Calculated properties

crystal & symmetry & system & functional & result \\
\hline
EuPdGa$_{3}$ & Cmcm & 151Eu Mössbauer spectrum & r2SCAN & isomer shift against EuF3 (Eu) -9.1 mm/s; quadrupole coupling (Eu) -6.00 mm/s; field gradient Vzz (Eu) -4.77 ×10²¹ V/m²; field gradient's asymmetry (Eu) 0.26 \\
Cs$_{4}$U$_{2}$V$_{2}$O$_{13}$ & Pmmn & - & r²SCAN shifted to the HSE06 gap & refractive index at long wavelengths 1.86; electronic permittivity 3.45; refractive index at 589 nm 1.90; birefringence at long wavelengths 0.050; birefringence at 589 nm 0.062; Abbe number 27 \\